MgTiZn (P4/nmm), (001) slab, 10.3 Å thin film
functional: r²SCAN+D3(BJ)
surface energy per unit area: 1.0 J/m2

KLaGeSe4 (P21)
functional: r²SCAN0
theoretical largest eigenvalue gap in the neighborhood of the Fermi level: 3.654 eV
theoretical ε(lowest unoccupied) − ε(highest occupied): 3.654 eV